DFT results

CuCr₃(PO₄)₄ (Pm), at 600 K / r2SCAN+U / lattice contribution to the thermal conductivity along a within one grain of size 100 nm: 3.8 W m-1 K-1 / grain-interior phonon thermal conductivity parallel to b at 100 nm grain size: 4.2 W m-1 K-1 / intragrain lattice thermal conductivity along c for a grain size of 100 nm: 3.5 W m-1 K-1